With PBEsol+D3(BJ), we obtain for the (11-20) surface of CuZnTe2 in P3m1 (8.3 Å film) (remark: doubtful: it includes the strain energy of another functional's geometry) a surface energy of 0.67 J m⁻².
With r2SCAN+rVV10, we obtain for the (110) surface plane of Ir5CuAl4 in P4/mmm (4.2 Å film) (remark: doubtful: it includes the strain energy of another functional's geometry) a surface energy of 2.68 J m⁻².